Calculated properties

Task: estimate the ωB97M-V/SMD//B3LYP-D4 with no outer waters result for the [Ti(SO$_3$)(OH)$_2$(H$_2$O)$_2$] species in an aqueous medium (distorted octahedral, singlet, ligand bound by 2 O; ligand, in any protonation state: sulfite).
Answer: E$_{HOMO}$ -9.572 eV, LUMO level (possibly a diffuse orbital) 0.237 eV, continuum solvation energy -213.5 kJ/mol and magnitude of the dipole moment 16.66 D

Q: What does ωB97M-V/SMD//B3LYP-D4 with no outer waters give for [Pd(C$_2$H$_3$O$_2$)(H$_2$O)$_3$]+ (solvent: water) (square planar, singlet, ligand bound by 1 carboxyl O; ligand, in any protonation state: acetate)?
A: The E$_{HOMO}$ is -10.527 eV, the LUMO level (possibly a diffuse orbital) is -0.649 eV, the continuum solvation energy is -320.9 kJ/mol and the electric dipole moment with respect to the center of mass is 10.54 D.

Task: estimate the ωB97M-V/SMD//B3LYP-D4 with no outer waters result for the [Hf(HPO$_4$)(H$_2$O)$_6$]²⁺ complex in water (dodecahedral, singlet, ligand bound by 2 phosphoryl O, protonated at phosphoryl O; ligand, in any protonation state: phosphate).
Answer: E$_{HOMO}$ -10.880 eV, LUMO level (possibly a diffuse orbital) 0.328 eV, continuum solvation energy -1161.4 kJ/mol and electric dipole moment with respect to the center of mass 26.72 D

Task: estimate the ωB97M-V/SMD//B3LYP-D4 with no outer waters result for aqueous [Cu(C2H7NO)(OH)(H2O)2]⁺ (square pyramidal, doublet, ligand bound by 1 alcohol OH and 1 amine N, protonated at coordinated alcohol O; ligand, in any protonation state: ethanolamine).
Answer: E$_{HOMO}$ -10.056 eV, LUMO level (possibly a diffuse orbital) -0.379 eV, continuum solvation energy -330.1 kJ/mol and electric dipole moment with respect to the center of mass 9.56 D

Q: What does ωB97M-V/SMD//B3LYP-D4 with no outer waters give for aqueous [MoF2(OH)(H2O)3] (octahedral, quartet)?
A: The E$_{HOMO}$ is -7.542 eV, the LUMO level (possibly a diffuse orbital) is 0.527 eV, the continuum solvation energy is -290.2 kJ/mol and the magnitude of the dipole moment is 20.71 D.

Q: What does ωB97M-V/SMD//B3LYP-D4 with no outer waters give for [FeCl(OH)(H$_2$O)$_4$]+ (solvent: water) (total spin 5/2 in an octahedral environment)?
A: The E$_{HOMO}$ is -10.422 eV, the LUMO level (possibly a diffuse orbital) is -1.283 eV, the continuum solvation energy is -382.2 kJ/mol and the electric dipole moment with respect to the center of mass is 14.13 D.

Task: estimate the ωB97M-V/SMD//B3LYP-D4 with no outer waters result for the [CeCl(H2O)7]²⁺ complex in water (dodecahedral, doublet).
Answer: E$_{HOMO}$ -9.265 eV, LUMO level (possibly a diffuse orbital) 0.202 eV, continuum solvation energy -1028.5 kJ/mol and electric dipole moment with respect to the center of mass 20.99 D

Task: estimate the ωB97M-V/SMD//B3LYP-D4 with no outer waters result for [Ga(C$_3$H$_4$N$_2$)(H$_2$O)$_5$]3+ (solvent: water) (octahedral, singlet, ligand bound by 1 ring N, protonated at ring N; ligand, in any protonation state: pyrazole).
Answer: E$_{HOMO}$ -10.309 eV, LUMO level (possibly a diffuse orbital) 0.139 eV, continuum solvation energy -1845.6 kJ/mol and electric dipole moment with respect to the center of mass 13.35 D

Q: What does ωB97M-V/SMD//B3LYP-D4 with no outer waters give for [CrO$_3$(OH)]⁻ in aqueous solution (singlet with a tetrahedral ligand arrangement)?
A: The E$_{HOMO}$ is -10.378 eV, the LUMO level (possibly a diffuse orbital) is -0.309 eV, the continuum solvation energy is -266.2 kJ/mol and the electric dipole moment with respect to the center of mass is 3.33 D.

Q: What does ωB97M-V/SMD//B3LYP-D4 with no outer waters give for [In(C$_8$H$_5$O$_4$)(OH)(H$_2$O)$_4$]+ (solvent: water) (octahedral, singlet, ligand bound by 1 carboxyl O, protonated at carboxyl O; ligand, in any protonation state: phthalate)?
A: The E$_{HOMO}$ is -9.770 eV, the LUMO level (possibly a diffuse orbital) is 0.131 eV, the continuum solvation energy is -353.4 kJ/mol and the electric dipole moment with respect to the center of mass is 10.76 D.

Q: What does ωB97M-V/SMD//B3LYP-D4 with no outer waters give for C$_6$H$_7$NO$_6$²⁻(aq) (singlet, protonated at amine N; ligand, in any protonation state: nitrilotriacetate)?
A: The E$_{HOMO}$ is -9.817 eV, the LUMO level (possibly a diffuse orbital) is 1.004 eV, the continuum solvation energy is -800.9 kJ/mol and the electric dipole moment with respect to the center of mass is 11.17 D.

Task: estimate the ωB97M-V/SMD//B3LYP-D4 with no outer waters result for the [Zn(NH$_3$)$_4$]²⁺ complex in water (singlet with a tetrahedral ligand arrangement).
Answer: E$_{HOMO}$ -11.890 eV, LUMO level (possibly a diffuse orbital) 0.657 eV, continuum solvation energy -841.4 kJ/mol and electric dipole moment with respect to the center of mass 0.01 D

Q: What does ωB97M-V/SMD//B3LYP-D4 with no outer waters give for [Cu(C$_2$H$_8$N$_2$)$_2$]+ (solvent: water) (distorted tetrahedral, singlet, ligand bound by 4 amine N; ligand, in any protonation state: ethylenediamine)?
A: The E$_{HOMO}$ is -7.730 eV, the LUMO level (possibly a diffuse orbital) is 0.988 eV, the continuum solvation energy is -195.7 kJ/mol and the electric dipole moment with respect to the center of mass is 0.04 D.

Task: estimate the ωB97M-V/SMD//B3LYP-D4 with no outer waters result for the HfCl$_4$(OH)$_2$²⁻ ion in water solution (octahedral, S = 0).
Answer: E$_{HOMO}$ -9.482 eV, LUMO level (possibly a diffuse orbital) 0.679 eV, continuum solvation energy -721.0 kJ/mol and electric dipole moment with respect to the center of mass 2.23 D

Task: estimate the ωB97M-V/SMD//B3LYP-D4 with no outer waters result for the singly charged H$_3$P$_2$O$_7$ anion in the aqueous phase (singlet, protonated at phosphoryl O ×3; ligand, in any protonation state: pyrophosphate).
Answer: E$_{HOMO}$ -10.500 eV, LUMO level (possibly a diffuse orbital) 0.755 eV, continuum solvation energy -325.2 kJ/mol and electric dipole moment with respect to the center of mass 11.35 D

Task: estimate the ωB97M-V/SMD//B3LYP-D4 with no outer waters result for [Sc(C$_2$H$_5$O$_7$P$_2$)(OH)(H$_2$O)$_3$]⁻ in aqueous solution (distorted octahedral, singlet, ligand bound by 2 phosphoryl O, protonated at alcohol O and phosphoryl O; ligand, in any protonation state: 1-hydroxyethane-1,1-diphosphonate).
Answer: E$_{HOMO}$ -9.463 eV, LUMO level (possibly a diffuse orbital) 0.536 eV, continuum solvation energy -515.3 kJ/mol and electric dipole moment with respect to the center of mass 24.06 D

Task: estimate the ωB97M-V/SMD//B3LYP-D4 with no outer waters result for the [Ru(C$_3$H$_4$N$_2$)(OH)(H$_2$O)$_4$]²⁺ complex in water (octahedral, doublet, ligand bound by 1 ring N, protonated at ring N; ligand, in any protonation state: pyrazole).
Answer: E$_{HOMO}$ -9.442 eV, LUMO level (possibly a diffuse orbital) -0.953 eV, continuum solvation energy -903.3 kJ/mol and electric dipole moment with respect to the center of mass 10.17 D

Task: estimate the ωB97M-V/SMD//B3LYP-D4 with no outer waters result for aqueous [Cu(C2H8N2)(OH)] (distorted T-shaped, singlet, ligand bound by 2 amine N; ligand, in any protonation state: ethylenediamine).
Answer: E$_{HOMO}$ -7.851 eV, LUMO level (possibly a diffuse orbital) 0.892 eV, continuum solvation energy -112.3 kJ/mol and magnitude of the dipole moment 11.22 D

Task: estimate the ωB97M-V/SMD//B3LYP-D4 with no outer waters result for the VOCl(OH)$_3$²⁻ ion in water solution (distorted trigonal bipyramidal, doublet).
Answer: E$_{HOMO}$ -8.620 eV, LUMO level (possibly a diffuse orbital) 0.869 eV, continuum solvation energy -872.3 kJ/mol and electric dipole moment with respect to the center of mass 3.64 D

Task: estimate the ωB97M-V/SMD//B3LYP-D4 with no outer waters result for [Sc(NH$_3$)(H$_2$O)$_7$]3+ (solvent: water) (CN = 8, square antiprismatic, total spin 0).
Answer: E$_{HOMO}$ -12.069 eV, LUMO level (possibly a diffuse orbital) 0.253 eV, continuum solvation energy -1810.3 kJ/mol and electric dipole moment with respect to the center of mass 3.25 D

Task: estimate the ωB97M-V/SMD//B3LYP-D4 with no outer waters result for the [InCl(H$_2$O)$_5$]²⁺ complex in water (octahedral, S = 0).
Answer: E$_{HOMO}$ -11.026 eV, LUMO level (possibly a diffuse orbital) -0.172 eV, continuum solvation energy -1016.2 kJ/mol and electric dipole moment with respect to the center of mass 14.42 D

Q: What does ωB97M-V/SMD//B3LYP-D4 with no outer waters give for the [Cu(C$_2$H$_3$N)(H$_2$O)$_5$]²⁺ complex in water (octahedral, doublet, ligand bound by 1 N; ligand, in any protonation state: acetonitrile)?
A: The E$_{HOMO}$ is -11.195 eV, the LUMO level (possibly a diffuse orbital) is -1.202 eV, the continuum solvation energy is -844.1 kJ/mol and the electric dipole moment with respect to the center of mass is 6.68 D.

Q: What does ωB97M-V/SMD//B3LYP-D4 with no outer waters give for the Ni(C$_2$H$_4$O$_7$P$_2$)(H$_2$O)$_4$²⁻ ion in water solution (octahedral, triplet, ligand bound by 2 phosphoryl O, protonated at alcohol O; ligand, in any protonation state: 1-hydroxyethane-1,1-diphosphonate)?
A: The E$_{HOMO}$ is -9.057 eV, the LUMO level (possibly a diffuse orbital) is 0.748 eV, the continuum solvation energy is -997.8 kJ/mol and the electric dipole moment with respect to the center of mass is 23.71 D.

Task: estimate the ωB97M-V/SMD//B3LYP-D4 with no outer waters result for the [Zr(C$_4$H$_3$O$_6$)(OH)(H$_2$O)$_3$] species in an aqueous medium (pentagonal bipyramidal, singlet, ligand bound by 1 alcohol O and 2 carboxyl O, protonated at alcohol O; ligand, in any protonation state: L-tartrate).
Answer: E$_{HOMO}$ -9.599 eV, LUMO level (possibly a diffuse orbital) 0.563 eV, continuum solvation energy -274.3 kJ/mol and magnitude of the dipole moment 24.17 D

Q: What does ωB97M-V/SMD//B3LYP-D4 with no outer waters give for the [Sn(NH$_3$)(H$_2$O)$_5$]²⁺ complex in water (distorted pentagonal pyramidal, singlet)?
A: The E$_{HOMO}$ is -9.780 eV, the LUMO level (possibly a diffuse orbital) is 0.527 eV, the continuum solvation energy is -870.4 kJ/mol and the electric dipole moment with respect to the center of mass is 4.89 D.

Task: estimate the ωB97M-V/SMD//B3LYP-D4 with no outer waters result for [Pd(OH)$_3$(H$_2$O)]⁻ in aqueous solution (square-planar configuration, multiplicity 1).
Answer: E$_{HOMO}$ -8.531 eV, LUMO level (possibly a diffuse orbital) 0.798 eV, continuum solvation energy -355.0 kJ/mol and electric dipole moment with respect to the center of mass 6.03 D

Q: What does ωB97M-V/SMD//B3LYP-D4 with no outer waters give for CH$_5$N dissolved in water (singlet; ligand, in any protonation state: methylamine)?
A: The E$_{HOMO}$ is -9.312 eV, the LUMO level (possibly a diffuse orbital) is 1.459 eV, the continuum solvation energy is -15.6 kJ/mol and the magnitude of the dipole moment is 1.86 D.

Q: What does ωB97M-V/SMD//B3LYP-D4 with no outer waters give for PtCl3(OH)2(H2O)⁻ (aq) (S = 0 state in an octahedral environment) (remark: a species may have a lower form)?
A: The E$_{HOMO}$ is -9.798 eV, the LUMO level (possibly a diffuse orbital) is -0.818 eV, the continuum solvation energy is -275.5 kJ/mol and the electric dipole moment with respect to the center of mass is 9.21 D.

Task: estimate the ωB97M-V/SMD//B3LYP-D4 with no outer waters result for [Cu(C$_2$H$_3$N$_3$)$_2$]+ (solvent: water) (linear, singlet, ligand bound by 2 ring N, protonated at ring N ×2; ligand, in any protonation state: 1,2,4-triazole).
Answer: E$_{HOMO}$ -9.615 eV, LUMO level (possibly a diffuse orbital) 0.879 eV, continuum solvation energy -244.2 kJ/mol and electric dipole moment with respect to the center of mass 5.13 D

Task: estimate the ωB97M-V/SMD//B3LYP-D4 with no outer waters result for [Ta(O$_2$)$_2$(OH)$_2$(H$_2$O)]⁻ in aqueous solution (distorted pentagonal bipyramidal, singlet, ligand bound by 4 O; ligand, in any protonation state: peroxide).
Answer: E$_{HOMO}$ -9.110 eV, LUMO level (possibly a diffuse orbital) 0.859 eV, continuum solvation energy -337.9 kJ/mol and electric dipole moment with respect to the center of mass 7.53 D

Task: estimate the ωB97M-V/SMD//B3LYP-D4 with no outer waters result for [TiF$_4$(H$_2$O)$_2$]⁻ in aqueous solution (octahedral structure, 2S + 1 = 2).
Answer: E$_{HOMO}$ -7.093 eV, LUMO level (possibly a diffuse orbital) 0.691 eV, continuum solvation energy -374.7 kJ/mol and electric dipole moment with respect to the center of mass 14.49 D

Q: What does ωB97M-V/SMD//B3LYP-D4 with no outer waters give for the Si(C$_6$H$_5$O$_7$)(OH)$_3$²⁻ ion in water solution (trigonal bipyramidal, singlet, ligand bound by 1 alcohol O and 1 carboxyl O, protonated at carboxyl O; ligand, in any protonation state: citrate)?
A: The E$_{HOMO}$ is -9.614 eV, the LUMO level (possibly a diffuse orbital) is 0.829 eV, the continuum solvation energy is -754.5 kJ/mol and the electric dipole moment with respect to the center of mass is 12.08 D.